Computed values

At the r²SCAN level, cubic Cu1 Ru2 W1 [Fm-3m] shows a lowest optical phonon frequency at Γ (imaginary shown as negative) of 141.1 1/cm.

At the r²SCAN level, orthorhombic Ca1 Cu1 Pd1 [Imma] shows a lattice parameter a of 5.101 Å, a b-axis lattice constant of 5.570 Å, a c lattice constant of 7.471 Å, a ρ<sub>calc</sub> of 6.573 g/cm^3 and a mean nearest-neighbour distance of 2.751 Å.

At the PET-OMat-S (machine-learned potential) level, AgF2 [P21/c] (-0.5% biaxial strain in the (001) plane) shows a lowest optical phonon frequency at Γ (imaginary shown as negative) of 59.05 1/cm.

According to HSEsol, cubic Ni1 P4 Ru4 Zn3 [P-43m] (remark: doubtful) has a density of states N(E) averaged over approximately E<sub>F</sub> ± 0.4 eV of 0.413 states/eV per atom.

At the r²SCAN+D3(BJ) level, Ra2AuInO4 [P4/mmm] (-0.75% biaxial strain in the (110) plane) shows an energy relative to the unstrained structure of 1.319 meV/atom and a mean in-plane stress σ<sub>∥</sub> (positive = tensile) of -1.513 GPa.

According to r²SCAN, rhombohedral RbIBr<sub>2</sub> (rubidium dibromoiodate) [R-3m] (keeping the CsIBr<sub>2</sub> lattice) has a lowest optical phonon frequency at Γ (imaginary shown as negative) of 28.10 1/cm, an orientationally averaged electronic relative permittivity ε<sub>r</sub>,∞ of 3.355, an isotropically averaged refractive index n(λ → ∞) of 1.832 and an optical anisotropy Δn (n<sub>e</sub> − n<sub>o</sub>) of 0.593.

According to HSE06, tetragonal Fe3 Pd1 Pt2 [P4/mmm] has a total magnetic moment per atom of 1.85 μ_B/atom.

According to optB88-vdW, tetragonal In6 Sc1 Y1 [P4/mmm] has an average volume per atom of 24.4 Å^3/atom.

According to PBEsol, Sc2RuCo [P4/mmm] has a θ<sub>D</sub>^el of 412.6 K.

According to PBEsol, NbPtZn [P-6m2] has a formation energy per atom of -0.52 eV per atom.

According to r²SCAN+D3(BJ)-ATM+SOC, rhombohedral As2 Ga7 P5 [R3m] has a formation energy per atom of -0.49 eV per atom.

According to HISS, tetragonal Ge1 In1 [P4/mmm] has an average volume per atom of 22.2 Å^3/atom.

According to BLYP, PtPd [P63/mmc] has an average volume per atom of 16.4 Å^3/atom.

At the r²SCAN+D3(BJ) level, epsilon-indium(II) selenide [P-6m2] (under biaxial strain of +2.4% in the (0001) plane, other dimensions fixed) shows a mean nearest-neighbour distance of 2.671 Å, a shortest In nearest-neighbour distance of 2.671 Å and a distance from In to its farthest first-shell neighbor of 2.800 Å.

According to LDA, tetragonal Cu4 Mn1 Se4 [I-42m] (remark: doubtful: it includes the strain energy of another functional's geometry) has a formation energy per atom of -0.14 eV per atom.

According to r²SCAN+rVV10, orthorhombic Ag1 Te1 Tl1 [Pnma] ((001) in-plane biaxial strain of +0.8%) has an energy relative to the unstrained structure of 0.317 meV/atom and a mean in-plane stress σ<sub>∥</sub> (positive = tensile) of 0.225 GPa.